Computed values

[DFT-PBEsol] CoAg2Al2 [I4mm]: N(E) within ~0.2 eV of E_F = 0.484 states/eV per atom, spin polarization ratio near the Fermi energy = 5.35 %, Hill shear modulus = 38.00 GPa, E_Hill = 103.6 GPa, stiffness matrix element C11 = 157.2 GPa, stiffness matrix element C12 = 102.7 GPa